Zr2PtSi2Ge, (100)-oriented film, about 8 Å thick (on the ordered crystal's own axes), with Sn for the outermost Ge by DFT-HSE06 (remark: doubtful: this k-mesh is coarse for a metal) -> work function φ 4.17 eV
Pt2CuAl (I4/mmm), (100) surface, 9.9 Å film by r2SCAN+SOC -> work function φ 4.93 eV